First-principles data

Task: estimate the r²SCAN result for tetragonal ordered Cd0.5Zn0.5S (space group P-4m2, #115) (same cell size and shape as CdZnSe2).
Answer: elastic constant C33 59.74 GPa, elastic constant C44 30.83 GPa, Poisson's ratio (Hill average) 0.219, longitudinal speed of sound in a polycrystal 4.132 km/s, transverse speed of sound in a polycrystal 2.480 km/s and elastic Debye temperature 277.3 K

Task: estimate the GGA-PBEsol result for tetragonal tantalum arsenide (TaAs) (space group I4_1md, #109) (ε_biax = -1.5% in the (110) plane).
Answer: strain normal to the (110) plane 0.659 %

Task: estimate the optB88-vdW result for orthorhombic Ni4PtCoFe2 (space group Pmm2, #25).
Answer: net magnetic moment 1.27 μB/atom

Q: What does GGA-PBEsol give for rhombohedral ordered CuTa0.5Nb0.5O3 (space group R3, #146) (remark: doubtful: it includes the strain energy of another functional's geometry)?
A: The formation energy is -1.99 eV/atom.

Task: estimate the DFT-LDA result for orthorhombic ZrHf2Y (space group Pmm2, #25).
Answer: density of states within about 0.2 eV of the Fermi level 0.800 states/eV per atom and mean Fermi velocity 2.853 10⁵ m/s

Q: What does GGA-PBEsol give for trigonal Al4Hf8CN3 (space group P-3m1, #164)?
A: The formation energy is -1.08 eV/atom.

Task: estimate the GGA-PBE result for a sheet of BiSb5Te9 (+1% uniaxial strain along a shortest lattice vector).
Answer: transverse strain in the plane -0.238 %

Q: What does GGA-PBEsol give for monoclinic ordered In1.5Ga1.5N2As (space group Cm, #8) (ε_biax = +1% in the (001) plane)?
A: The longest distance from Ga to its first shell of neighbours is 2.340 Å and the strain normal to the (001) plane is -1.009 %.

Q: What does GGA-PBEsol give for Mg4InSb (space group R-3m)?
A: The formation energy is -0.17 eV/atom.

Task: estimate the PBE0@PBE result for rhombohedral ordered Mg2Si0.5Ge0.5 (space group R-3m, #166) (ε_biax = +1.6% in the (0001) plane).
Answer: calculated band gap 1.08 eV

Q: What does DFT-LDA give for TaNbCN (space group R3m) (remark: doubtful: it includes the strain energy of another functional's geometry)?
A: The energy relative to the Pm structure is -25.88 meV/atom.

Q: What does PBE+U give for monoclinic Mn8Cs3O17 (space group C2/m, #12)?
A: The lattice constant a is 16.26 Å, the lattice constant b is 4.020 Å, the lattice constant c is 11.77 Å and the β of the conventional cell is 97.30 °.